Calculated properties

With r2SCAN+rVV10 on rescaled PBEsol geometries, we obtain for the open [11-2] step on the (111) surface of Ir (iridium) [Fm-3m] (unreconstructed, one layer high) (remark: not checked against measurements; not resolved from the numerical error) a step-step repulsion strength A (energy per length A/w² at step spacing w) of 505 meV Å.
Calculations on the step along [0001] on the (10-10) surface of Ru [P63/mmc] (unreconstructed, one layer high) with RPBE on rescaled PBEsol geometries (remark: not checked against measurements; not resolved from the numerical error) yield a step-step repulsion strength A (energy per length A/w² at step spacing w) of 256 meV Å.
Calculations on the type-B ledge (close-packed, with a triangular microfacet as its riser) on the (111)-oriented surface of Al (aluminium) [Fm-3m] (unreconstructed, one layer high) with r2SCAN+rVV10 on rescaled PBEsol geometries (remark: not checked against measurements; not resolved from the numerical error) yield a step-step repulsion strength A (energy per length A/w² at step spacing w) of -189 meV Å.
Calculations on the step along [1-12] on the (110) surface of Cu [Fm-3m] (unreconstructed, one layer high) with LDA on rescaled PBEsol geometries (remark: not checked against measurements; not resolved from the numerical error) yield a step-step repulsion strength A (energy per length A/w² at step spacing w) of 21 meV Å.
Calculations on the [001] step on the (110) surface of Ta (elemental tantalum) [Im-3m] (unreconstructed, one layer high) with LDA on rescaled PBEsol geometries (remark: not checked against measurements; not resolved from the numerical error) yield a step-step repulsion strength A (energy per length A/w² at step spacing w) of 351 meV Å.